decomposition of HCHO* into HCO* and H* over Ru(0001) with MeCp preadsorbed at 1.9 × 10¹⁴ cm⁻², A = 1.59 nm² by harmonic transition-state theory on RPBE//rev-vdW-DF2 -> log10 k_fwd (s⁻¹) at 200 °C 12.8, log10 k_fwd (s⁻¹) at 300 °C 12.8, log10 k_fwd (s⁻¹) at 400 °C 12.8